{"formula": "TlBAs₂", "sg": "I4̄2d", "xc": "DFT-r2SCAN", "magnetic moment per atom [Bohr magnetons per atom]": 0.0}
{"formula": "GaCsGe₂Te₆", "sg": "P1", "xc": "HSEsol", "magnetic moment per atom [Bohr magnetons per atom]": 0.0}
{"formula": "CsNaCdTe2", "sg": "Cccm", "xc": "r2SCANh", "magnetic moment per atom [Bohr magnetons per atom]": 0.0}
{"formula": "Th3Mn2Fe5Co2", "sg": "C2/m", "xc": "DFT-r2SCAN", "magnetic moment per atom [Bohr magnetons per atom]": 0.0}
{"formula": "MnCo4Al3", "sg": "Im-3m", "xc": "DFT-r2SCAN", "magnetic moment per atom [Bohr magnetons per atom]": 0.5}
{"formula": "VLiO₂", "sg": "P3m1", "xc": "r2SCAN+U", "magnetic moment per atom [Bohr magnetons per atom]": 0.0}
{"formula": "CrLi₃N₃", "sg": "C222₁", "xc": "DFT-r2SCAN", "magnetic moment per atom [Bohr magnetons per atom]": 0.0}
{"formula": "Mn₃Tl₄Cl₁₂", "sg": "I4/mmm", "xc": "DFT-r2SCAN", "magnetic moment per atom [Bohr magnetons per atom]": 0.0}
{"formula": "Au₃RbSe₂", "sg": "P3̄m1", "xc": "DFT-HSE06", "magnetic moment per atom [Bohr magnetons per atom]": 0.0}
{"formula": "GaLiGe₂Se₆", "sg": "Cc", "xc": "DFT-PBE", "magnetic moment per atom [Bohr magnetons per atom]": 0.0}
{"formula": "BiTl₂Ba₅", "sg": "I4/mcm", "xc": "r2SCAN+rVV10", "magnetic moment per atom [Bohr magnetons per atom]": 0.1}
{"formula": "MoSBr", "sg": "F-43m", "xc": "DFT-r2SCAN", "magnetic moment per atom [Bohr magnetons per atom]": 0.0}
{"formula": "AuAgCs₂C₄", "sg": "I4/mmm", "xc": "DFT-HSE06", "magnetic moment per atom [Bohr magnetons per atom]": 0.0}
{"formula": "WCoCl₅", "sg": "C2/m", "xc": "r2SCAN+U+rVV10", "magnetic moment per atom [Bohr magnetons per atom]": 0.0}
{"formula": "cubic CsCdCl3", "sg": "Pm-3m", "xc": "DFT-PBE", "magnetic moment per atom [Bohr magnetons per atom]": 0.0}
{"formula": "RbKPdI6", "sg": "I-4", "xc": "HSEsol", "magnetic moment per atom [Bohr magnetons per atom]": 0.0}